GGA-PBEsol gives Mg2Cd2Te3S in Pm a static dielectric constant κ of 8.5.